{"compound": "SnSi2Ge3", "space_group": "No. 44", "system": "-3% uniaxial deformation along [010]", "method": "PBEsol", "E_strain [meV/atom]": 8.502, "axial stress under uniaxial loading (tensile positive) [GPa]": -3.942}
{"compound": "AlGaIn2O6", "space_group": "No. 8", "system": "under biaxial strain of -0.5% in the (100) plane", "method": "PBE", "E_strain [meV/atom]": 0.395, "average of the two in-plane principal stresses (tension taken as positive) [GPa]": -0.872}
{"compound": "Sr2NbTiO6", "space_group": "P4/mmm", "system": "+6.75% shear strain between [110] and [001]", "method": "PET-OMat-S (machine-learned potential)", "E_strain [meV/atom]": 14.62, "shear stress component [GPa]": 5.348}
{"compound": "24R-SiC", "system": "under biaxial strain of -0.75% in the (0001) plane", "method": "PBEsol", "E_strain [meV/atom]": 2.239, "average of the two in-plane principal stresses (tension taken as positive) [GPa]": -4.605}
{"compound": "Ni2CuO3", "space_group": "No. 12", "system": "-1.6% uniaxial deformation along [001]", "method": "SevenNet-l3i5 (machine-learned potential)", "E_strain [meV/atom]": 1.395, "axial stress under uniaxial loading (tensile positive) [GPa]": -2.867}
{"compound": "FeSbO4", "space_group": "No. 22", "system": "under biaxial strain of +0.8% in the (100) plane", "method": "CHGNet 0.3.0 (machine-learned potential)", "E_strain [meV/atom]": 1.052, "average of the two in-plane principal stresses (tension taken as positive) [GPa]": 1.554}
{"compound": "Zn3Hg2CdO6", "space_group": "No. 8", "system": "under biaxial strain of +3% in the (100) plane", "method": "PET-OMat-S (machine-learned potential)", "E_strain [meV/atom]": 8.710, "average of the two in-plane principal stresses (tension taken as positive) [GPa]": 3.075}
{"compound": "Ti3SrBa2O9", "space_group": "No. 65", "system": "-2.4% uniaxial deformation along [010]", "method": "rigid-ion Morse (force field)", "E_strain [meV/atom]": 5.689, "axial stress under uniaxial loading (tensile positive) [GPa]": -6.130}
{"compound": "In2CO", "space_group": "No. 166", "system": "-0.8% uniaxial deformation along [0001]", "method": "SevenNet-l3i5 (machine-learned potential)", "E_strain [meV/atom]": 0.412, "axial stress under uniaxial loading (tensile positive) [GPa]": -1.158}
{"compound": "GaInCu2S4", "space_group": "No. 82", "system": "under biaxial strain of -0.5% in the (001) plane", "method": "MACE-MPA-0+D3(BJ) (machine-learned potential)", "E_strain [meV/atom]": 0.219, "average of the two in-plane principal stresses (tension taken as positive) [GPa]": -0.352}
{"compound": "SnTiPb2O6", "space_group": "No. 25", "system": "(001)-plane biaxial strain: +1.5%, cell clamped out of plane", "method": "SevenNet-l3i5 (machine-learned potential)", "E_strain [meV/atom]": 5.560, "average of the two in-plane principal stresses (tension taken as positive) [GPa]": 4.135}
{"compound": "Ga5AlP6", "space_group": "P3m1", "system": "-0.5% biaxial strain in the (0001) plane", "method": "PBE", "E_strain [meV/atom]": 0.615, "average of the two in-plane principal stresses (tension taken as positive) [GPa]": -0.952}